DFT results

compound & space group & case & method & remark & result \\
\hline
tetragonal NaLa(CN$_2$)$_2$ & I422, No. 97 & (1 0 0) face & r²SCAN & - & surface energy per unit area 0.68 J m⁻² \\
rhombohedral LaYI$_2$Cl$_4$ & R32, No. 155 & - & r²SCAN+U, at the ground state's structure & - & estimated energy of the trivalent cerium 5d state below the bottom of the conduction band 0.79 eV \\
Cu2HgSnS4 & I-42m & - & r²SCAN+rVV10 & - & net magnetization 0.00 Bohr magnetons per atom \\
MnP2O7 & P21 & - & r²SCAN+U & - & bulk elastic modulus 83 GPa \\
TiGaAlGe & P4/nmm & (113) surface & LDA & - & WF 4.45 eV \\
triclinic ordered ZnBe$_4$Se$_{3.5}$S$_{1.5}$ & P1, No. 1 & - & r²SCAN+rVV10 & - & elastic shear modulus 53 GPa; elastic modulus 131 GPa \\
TlAg2AlS4 & I-4 & (101) surface & r²SCAN+rVV10 & may be polar & surface energy per unit area 0.63 J m⁻² \\
tetragonal Zn$_3$CoSe$_4$ & I$\bar{4}$2m, No. 121 & - & r²SCAN & - & volume per atom 22.5 Å^3/atom \\